crystal & system & theory & remark & transition-state energy relative to the separated reactants [eV] & transition-state energy relative to the adsorbed state [eV] & inhibitor-induced shift in transition-state energy (inhibited minus uninhibited surface, each at its best site) [eV] & adsorbed-product state energy with respect to the isolated reactants [eV] & ΔE_rxn (separated reactants → separated products) [eV] \\
\hline
SiOCH model surface of methylated a-SiO2 (2.8 Si-CH3/nm², 1.4 OH/nm²) & reaction O-H* + Ru(EtCp)2 → O-Ru(EtCp)* + EtCpH (Ru(EtCp)2 = bis(ethylcyclopentadienyl)ruthenium) at a full inhibitor layer of methanesulfonic acid (bound by MeSO3H + OH* → CH3SO3* + H2O; 0.7 per nm²), 1.45 nm² surface unit cell & rev-vdW-DF2//r2SCAN+rVV10 & not checked against measurements; one patch of a glass that a learned potential made; the slab may have a lower form & 1.80 & 2.39 & 0.59 & 1.00 & 2.37 \\